Simulation summary

Formula; Symmetry; System; Method; Remark; Result
Si dangling bond (backed by two N and one O) with added Cl near the interface of Si4O5N2 on Si(001); -; 4.1 Å into the a-Si₄O₅N₂ from interface 1; HSE06; "one site in one model; the site was built around H, so may be tight; a lower structure may be missing; not checked against measurements"; "passivation reaction energy referenced to molecular Cl₂ (E_F at Si mid-gap, negative = exothermic) -1.06 eV; energy of the passivation reaction consuming HCl and liberating 1/2 H₂, for a Fermi level in the middle of the Si gap (negative values exothermic) -0.08 eV"
CoSi₂(111) (bare, Si-Co-Si termination); -; "C atom (in CH3Al; bonded to 3 H and Al) of reacted AlMe3 (split into CH3Al (on Co and Si) and 2 × CH3 (on Si)), surface coverage 0.91 nm⁻²"; r2SCAN ΔSCF on r2SCAN+rVV10 geometries; "its lab check passed, but had no case like this; other products may be lower"; binding energy of the C 1s photoemission line (zero at the Fermi level, calibrated using one measured line) 283.04 eV
isolated system of one neutral phosphorus atom and one neutral technetium atom; -; lowest state found, E_int/V_nn, with V_nn the nuclear repulsion energy; scalar-relativistic r2SCAN; not checked against measurements; "ratio of the interatomic potential to the unscreened nuclear Coulomb repulsion at 0.5 Å 0.0648; ratio of the interatomic potential to the unscreened nuclear Coulomb repulsion at 0.6 Å 0.0445; ratio of the interatomic potential to the unscreened nuclear Coulomb repulsion at 0.7 Å 0.0318; ratio of the interatomic potential to the unscreened nuclear Coulomb repulsion at 0.8 Å 0.0229"
cation-codoped polar orthorhombic ZrO₂ containing Y (12.5% of cation sites) and Mo (6.25% of cation sites); -; zero external stress, one Zr₂₆Y₄Mo₂O₆₄ SQS supercell, one domain, index 1 for the long axis and 3 for the polar axis, pointing along P relative to fluorite; HSE06; not checked against measurements; "piezoelectric modulus e33 -2.02 C m⁻²; piezoelectric modulus e31 -3.03 C m⁻²; piezoelectric modulus e32 -2.17 C m⁻²; piezoelectric modulus e15 -0.43 C m⁻²; piezoelectric modulus e24 0.38 C m⁻²"
Nb; Im3̄m; Pᵢ defect; LAK + defect scattering theory; -; Δρ_0/c in the dilute limit 9.73 μΩ cm per at.%
NiCl₂* on Ni/Si-terminated NiSi(111); -; -; rev-vdW-DF2; -; "zero-point energy change on adsorption (ΔZPE) 0.03 eV; total net Bader charge summed over the adsorbate atoms -1.10 e; Δφ on adsorption at 1.16 nm² per adsorbate 0.22 eV; largest harmonic frequency of the adsorbed species 297 1/cm"
C-doped GaAs (F-43m, 6.25% of As sites substituted, 1.4×10²¹ cm⁻³); -; neutral dopants arranged periodically, fixed undoped r2SCAN cell, without spin-orbit interaction; LAK on r2SCAN geometries; not checked against measurements; "energy of the VBM above the Fermi level for the undoped host at the same hole concentration, assuming rigid bands 0.342 eV; rigid-band density of states at the Fermi level of the undoped host at the same hole concentration 6.5e+21 per eV per cm³"
a-Al₂O₃ with a surface OH coverage of 7.2 per nm²; -; "reaction WF6 → WF5* + F* at a full inhibitor layer of acetic acid (bound by AcOH + OH* → C2H3O2* + H2O; 5.4 per nm²), less one molecule per cell,, 1.11 nm² periodic slab model"; rev-vdW-DF2//r2SCAN+rVV10; "not checked against measurements; a higher saddle may lie on the way; a surface atom is drawn up, over an unknown barrier; one patch of a glass that a learned potential made; the reference layer relaxed to a lower form; the slab has a lower form; the top may be a constrained point on the way into the layer"; "ΔE_TS (vs. separated reactants) 2.26 eV; change in transition-state energy on inhibition, inhibited minus uninhibited, most favourable site on each surface 3.35 eV"